Calculated properties

- SiO₂ on strained Si₀.₅Ge₀.₅(001), lattice-matched in-plane to Si, Si dangling bond (backed by two Si and one Ge, a centre of the Pb family) near the interface, 0.9 Å into the Si0.5Ge0.5 from interface 1, total charge 0, reaction: Si• + H2O → Si-OH + H: r2SCAN (remark: one path at one site in one model; the bonds that change differ from those named; the released atom ends up bonded, not free; may include a change elsewhere in the stack; not checked against measurements) ETS relative to neutral DB + H₂O(g) 0.68 eV, EFS − E(DB⁰) − E(H₂O, gas) -0.47 eV
- Si3≡Si• dangling bond near the Si₂N₂O/Si(001) interface, 1.0 Å into the Si from interface 2, total charge 0, reaction: Si• + H2O → Si-OH + H: LC-ωPBE (remark: one path at one site in one model; the bonds that change differ from those named; the released atom ends up bonded, not free; not checked against measurements) ETS relative to neutral DB + H₂O(g) 1.58 eV, EFS − E(DB⁰) − E(H₂O, gas) -0.01 eV